* Cd3Mg2Te5 (cadmium magnesium telluride) (I-4m2, tetragonal): LDA+SOC (remark: doubtful: it includes the strain energy of another functional's geometry) heat of formation -0.53 eV atom⁻¹
* Ag2AuTlTiO4 (P-42m, tetragonal): DFT-PBEsol heat of formation -0.82 eV atom⁻¹
* RbMgSb (rubidium magnesium antimonide) (P4/nmm, tetragonal): DFT-PBEsol heat of formation -0.58 eV atom⁻¹
* MgTiTeO6 (P312): DFT (LDA) (remark: doubtful: it includes the strain energy of another functional's geometry) heat of formation -2.45 eV atom⁻¹
* CaAg2O4 (calcium silver oxide) (I4_1/a, tetragonal): DFT (LDA) (remark: doubtful: it includes the strain energy of another functional's geometry) heat of formation -1.29 eV atom⁻¹
* Ba2LiAgP2 (barium lithium silver phosphide) (C2/m, monoclinic): DFT-HSE06 heat of formation -0.95 eV atom⁻¹
* Al2B4AsP5 (Cm, monoclinic): DFT-r2SCAN heat of formation -0.26 eV atom⁻¹
* Ba4Cd4SiGe3 (I4mm, tetragonal): MS0 (remark: doubtful: it includes the strain energy of another functional's geometry) heat of formation -0.45 eV atom⁻¹
* Al4SnSiS2 (I-4, tetragonal): rSCAN (remark: doubtful: it includes the strain energy of another functional's geometry) heat of formation -0.41 eV atom⁻¹
* BaAgBiSe3 (barium silver bismuth selenide) (P2_1/m, monoclinic): MS2 (remark: doubtful: it includes the strain energy of another functional's geometry) heat of formation -0.93 eV atom⁻¹
* SnPbAuI7 (P1): DFT-r2SCAN heat of formation -0.58 eV atom⁻¹
* Ta2Nb4AsP5 (Cm): DFT-HSE06 (remark: doubtful: it includes the strain energy of another functional's geometry) heat of formation -1.10 eV atom⁻¹